Computed values

r2SCAN+rVV10 gives K2HfTeSe2 (space group Cmcm) a V$_{zz}$ at the K nucleus of 1.25 ×10²¹ V/m², an asymmetry parameter of the electric field gradient at K of 0.94, a magnitude of the K quadrupole coupling constant of 1.83 MHz, a maximum potassium nuclear quadrupole resonance (NQR) frequency of 1.04 MHz, a V$_{zz}$ at the Hf nucleus of 14.1 ×10²¹ V/m² and an asymmetry parameter of the electric field gradient at Hf of 0.54.